Crystal; Symmetry; System; Method; Remark; Result
Mg₂CdZnO₄; I4̄2m, No. 121; biaxial ε∥ = +2.4%, (001) plane; r²SCAN; -; "strain energy Es 3.369 meV per atom; average in-plane stress (σxx + σyy)/2 (tensile > 0) 1.671 GPa"
ScGaAl₂N₄; Pm, No. 6; biaxial ε∥ = -0.5%, (100) plane; r²SCAN; -; "strain energy Es 0.699 meV per atom; average in-plane stress (σxx + σyy)/2 (tensile > 0) -1.807 GPa"
Bi₂O₂Se; I4/mmm, No. 139; (110) in-plane biaxial strain of +3%, no out-of-plane cell relaxation; PBEsol+D3; -; "strain energy Es 18.92 meV per atom; average in-plane stress (σxx + σyy)/2 (tensile > 0) 5.041 GPa"
Mn₂AlB₂ MAB phase; Cmmm, No. 65; biaxial ε∥ = +2%, (001) plane; HSEsol; -; "strain energy Es 13.29 meV per atom; average in-plane stress (σxx + σyy)/2 (tensile > 0) 11.82 GPa"
YAlN2; P3m1; +3% uniaxial strain along [1-100]; LDA; -; "strain energy Es 4.736 meV per atom; σ_uniaxial (tensile > 0) 3.605 GPa"
KAlSeTe; I2₁2₁2₁, No. 24; uniaxial strain ε = +1.2% along [010]; LDA; -; "strain energy Es 0.589 meV per atom; σ_uniaxial (tensile > 0) 0.517 GPa"
CaMg₃Se₄; Cm, No. 8; uniaxial strain ε = -1.2% along [010]; PBEsol; -; "strain energy Es 0.401 meV per atom; σ_uniaxial (tensile > 0) -0.375 GPa"
SrCaS2; P4/mmm; +3% biaxial strain in the (001) plane, other dimensions held; PET-MAD-S 1.6 (machine-learned potential); -; "strain energy Es 18.94 meV per atom; average in-plane stress (σxx + σyy)/2 (tensile > 0) 3.664 GPa"
Sr3SSe2; P-3m1; +1% uniaxial strain along [1-100]; r²SCAN; -; "strain energy Es 0.640 meV per atom; σ_uniaxial (tensile > 0) 0.692 GPa"
half-Heusler TiPtGe; F-43m; +1.5% uniaxial strain along [110], other dimensions held; WC; -; "strain energy Es 2.707 meV per atom; σ_uniaxial (tensile > 0) 3.837 GPa"
Na₂TlNbO₄; I4̄2m, No. 121; biaxial ε∥ = -3%, (001) plane; MACE-MPA-0 (machine-learned potential); doubtful: it relaxed to a cell whose proportions differ from the given one's by over 8%; "strain energy Es 1.941 meV per atom; average in-plane stress (σxx + σyy)/2 (tensile > 0) -0.787 GPa"
Sn₇Si; R3m, No. 160; biaxial ε∥ = +1.5%, (112̄0) plane; GFN1-xTB (tight binding); -; "strain energy Es 3.995 meV per atom; average in-plane stress (σxx + σyy)/2 (tensile > 0) 1.346 GPa"
SnHfSiGeO₇; P1, No. 1; uniaxial strain ε = -2.4% along [001]; PBEsol; -; "strain energy Es 2.199 meV per atom; σ_uniaxial (tensile > 0) -2.207 GPa"
K₂ScSbTe₃S; Pm, No. 6; uniaxially strained by +2.4% along [001], zero transverse strain; r²SCAN; -; "strain energy Es 2.764 meV per atom; σ_uniaxial (tensile > 0) 1.125 GPa"
SiGe; Imm2, No. 44; biaxial ε∥ = -0.8%, (001) plane; r²SCAN; -; "strain energy Es 1.595 meV per atom; average in-plane stress (σxx + σyy)/2 (tensile > 0) -1.333 GPa"
rutile SnO2; P42/mnm; +1.5% shear strain between [001] and [110]; AM05; -; "strain energy Es 0.786 meV per atom; shear stress 1.362 GPa"
AgCuSb; F4̄3m, No. 216; (001) in-plane biaxial strain of -4.5%, no out-of-plane cell relaxation; PET-OMAD-S (machine-learned potential); -; "strain energy Es 53.28 meV per atom; average in-plane stress (σxx + σyy)/2 (tensile > 0) -11.31 GPa"
BeO; P42/mnm; +4.5% biaxial strain in the (110) plane; r2SCAN+D3(BJ); -; "strain energy Es 42.01 meV per atom; average in-plane stress (σxx + σyy)/2 (tensile > 0) 19.98 GPa"
Ba₂ZrTiO₆; Fm3̄m, No. 225; uniaxial strain ε = -0.75% along [111]; rigid-ion Morse (force field); -; "strain energy Es 0.634 meV per atom; σ_uniaxial (tensile > 0) -1.962 GPa"
In₃Ga₃SSe₅; Cm, No. 8; biaxial ε∥ = +1.5%, (001) plane; rVV10; -; "strain energy Es 2.077 meV per atom; average in-plane stress (σxx + σyy)/2 (tensile > 0) 0.768 GPa"
delafossite CuAlO₂; R3̄m, No. 166; uniaxial strain ε = -1% along [0001]; r²SCAN; -; "strain energy Es 1.918 meV per atom; σ_uniaxial (tensile > 0) -5.782 GPa"
Cu₂InGaSe₄; I4̄, No. 82; uniaxial strain ε = +1% along [110]; r2SCAN+D3(BJ)-ATM; -; "strain energy Es 0.528 meV per atom; σ_uniaxial (tensile > 0) 0.738 GPa"
CoAsO₄; C2/m, No. 12; biaxial ε∥ = +1.2%, (100) plane; r2SCAN+rVV10; -; "strain energy Es 4.893 meV per atom; average in-plane stress (σxx + σyy)/2 (tensile > 0) 6.293 GPa"
In4As2PSb; I-4; +2% biaxial strain in the (001) plane, other dimensions held; r2SCAN+D4; -; "strain energy Es 8.783 meV per atom; average in-plane stress (σxx + σyy)/2 (tensile > 0) 2.293 GPa"
Cu₂CdGeSe₃Te; Cm, No. 8; uniaxial strain ε = +0.5% along [010]; r²SCAN; -; "strain energy Es 0.125 meV per atom; σ_uniaxial (tensile > 0) 0.328 GPa"
BaMgB₂O₅; C2, No. 5; biaxial ε∥ = +1%, (100) plane; SevenNet-0+D3(BJ) (machine-learned potential); -; "strain energy Es 0.828 meV per atom; average in-plane stress (σxx + σyy)/2 (tensile > 0) 0.997 GPa"
Nb6Cr; C2/m; -0.5% uniaxial strain along [100]; SevenNet-l3i5 (machine-learned potential); -; "strain energy Es 0.096 meV per atom; σ_uniaxial (tensile > 0) -0.334 GPa"
beta-Si₃N₄; -; uniaxial strain ε = -2% along [0001]; SG4; -; "strain energy Es 6.761 meV per atom; σ_uniaxial (tensile > 0) -10.36 GPa"
BaSn2O3; C2/c; +2.25% shear strain between [001] and [010]; SevenNet-l3i5 (machine-learned potential); -; "strain energy Es -0.438 meV per atom; shear stress 0.190 GPa"
Ti₂In; Cmcm, No. 63; (001) in-plane biaxial strain of -2.25%, no out-of-plane cell relaxation; PET-OMat-S (machine-learned potential); -; "strain energy Es 14.88 meV per atom; average in-plane stress (σxx + σyy)/2 (tensile > 0) -6.068 GPa"
GeO2; Pna21; +0.5% uniaxial strain along [100]; SevenNet-0 (machine-learned potential); -; "strain energy Es 0.054 meV per atom; σ_uniaxial (tensile > 0) 0.216 GPa"
Ba₂CaNbO₆; C2/m, No. 12; uniaxially strained by -4.5% along [100], zero transverse strain; PET-MAD-S 1.6 (machine-learned potential); -; "strain energy Es 19.81 meV per atom; σ_uniaxial (tensile > 0) -9.621 GPa"